Calculated properties

Compound & Space group & System & Method & Remark & Result & experiment \\
\hline
MnTe & P6_3/mmc & Sb(Te) defect, 1 out of 16 & LDA & - & a 4.006 angstrom; c lattice constant 5.140 angstrom; mean dopant–neighbour distance over the 6 closest atoms 2.647 angstrom; ΔV_atom/V_atom -2.583 % & - \\
Sb2S3 & R-3m & sheet, thickness 1 layer & PBE+D3(BJ) & - & cleaving energy 0.3 J/m² & - \\
(110)-oriented ZrTi2N3 surface & I4/mmm & d_slab = 8.7 Å & GGA-PBE & - & mean density of states in a window of roughly ±0.2 eV centred on EF 0.492 states/eV per atom & - \\
cristobalite-type BAsO4 & - & neutral As(B) defect, 30-atom supercell & GGA-PBEsol & - & theoretical maximum gap around the Fermi energy 2.687 eV; theoretical E_gap (HOMO-LUMO) 2.687 eV & - \\
ilmenite-type CdGeO3 & - & Sb(Cd) defect, 25% Sb-doped & LDA & doubtful: the moment doesn't fit the electron count, so bands are partly filled on this k-mesh & net spin magnetization integrated over the cell 0.501 Bohr magnetons; maximum local spin moment 0.057 Bohr magnetons & - \\
zinc-blende AlAs & - & - & GGA-PBE & - & a 5.733 angstrom; density 3.593 g/cm^3; mean nearest-neighbour (NN) spacing 2.482 angstrom; average distance from Al to its 4 nearest neighbors 2.482 angstrom & a = 5.66 Å (cubic, single crystal, 300 K), density = 3.76 g/cm³ (zincblende) \\
tetragonal SrSi2 & - & La(Sr) defect, 1 out of 10 & r²SCAN & - & mean density of states in a window of roughly ±0.4 eV centred on EF 0.266 states/eV per atom & - \\
L11 PtCu & R-3m & neutral Va(Pt) defect, 32-atom supercell & GGA-PBEsol & - & mean density of states in a window of roughly ±0.4 eV centred on EF 0.547 states/eV per atom & - \\
Sb2SeTe2 & R3m & sheet, 1 layer & r2SCAN+D3(BJ) & doubtful & EA 4.7 eV & - \\
TaN & P63/mmc & W substituting for Ta (site 1 of 2), 1 in 16 & GGA-PBE & - & mean density of states in a window of roughly ±0.4 eV centred on EF 0.254 states/eV per atom & - \\
(010)-oriented TaW2CN2 surface & Amm2 & d_slab = 13.2 Å & GGA-PBE & - & workfunction 4.6 eV & - \\
CoPt2Ni & Pmmm & - & BLYP & - & net spin moment 0.8 Bohr magnetons per atom & - \\
Pd & - & (10-10) film, thickness ~9 Å, Rh replacing the outermost Pd atoms & GGA-PBEsol & - & theoretical VBM–CBM gap 0.0 eV & - \\
Mn3Pd3Si2Ge & P-6 & - & MACE-MPA-0 (machine-learned potential) & - & average volume per atom 14 A^3/atom & - \\
Pb2TeSe & - & sheet & rev-vdW-DF2 & - & ΔHf -0.4 eV/atom & - \\
CoAl & C2/m & - & CHGNet 0.3.0 (machine-learned potential) & - & average volume per atom 12 A^3/atom & - \\
(101)-oriented Li2PdH4 surface & I4/mmm & d_slab = 3.7 Å & SCAN & - & valence band maximum below the vacuum level 5.9 eV & - \\
In2TeS & - & sheet & HSE & doubtful: it includes the strain energy of another functional's geometry & mixing enthalpy ΔH_mix with respect to InS and InTe in the same 2D structure 5.226 meV per atom & - \\
BaCdOSe & Pm & - & GGA-PBE & - & electron effective mass m* 0.26 m0 & - \\
(11-20)-oriented CaFI surface & P6_3/mmc & d_slab = 5.5 Å & GGA-PBE & - & surface energy γ 0.1 J/m² & - \\
La6In2CO & P4/mmm & - & GGA-PBE & - & a 5.172 angstrom; c lattice constant 10.35 angstrom & - \\
V4GeS8 & I-4m2 & neutral V vacancy, 26-atom cell, from the pure elements & SevenNet-0 (machine-learned potential) & - & formation energy E_f 2.9 eV & - \\
ScBiSb2Te6 & Pm & - & MACE-MPA-0+D3(BJ) (machine-learned potential) & - & K0 32 GPa & - \\
MgO & Fm-3m & P substituting for O, 1 in 16 & SevenNet-l3i5 (machine-learned potential) & - & ΔE_sub 7.3 eV & - \\
HfTi3O8 & C222 & neutral Ti interstitial, 36-atom cell & GGA-PBEsol & - & theoretical maximum gap around the Fermi energy 2.459 eV; theoretical E_gap (HOMO-LUMO) 0.000 eV & - \\
LiIrGa2 & Fm-3m & (110) surface, 6.4 Å film & PET-OMat-S (machine-learned potential) & - & surface energy γ 0.9 J/m² & - \\
(10-11)-oriented NiAl4 surface & R-3m & d_slab = 4.9 Å & LDA & - & workfunction 4.3 eV & - \\
CdHgZn2S4 & P3m1 & - & Stillinger-Weber (force field) & - & K0 83 GPa & - \\
TiPt3SSe7 & P3m1 & neutral Va(Se) defect (site 4 of 7), 36-atom cell, chemical potentials of the pure elements & PBE+D3(BJ) & - & formation energy E_f 1.9 eV & - \\
Mn2CoO3 & Immm & (001) surface, 4.5 Å film & GGA-PBE & - & workfunction 3.4 eV & - \\
MoSe2 & P2_1/m & - & PBE+D3(BJ) & - & average volume per atom 20 A^3/atom & - \\
Hf2Zr2S5Se3 & Cm & - & r²SCAN & doubtful: it includes the strain energy of another functional's geometry & ΔHf -1.7 eV/atom & - \\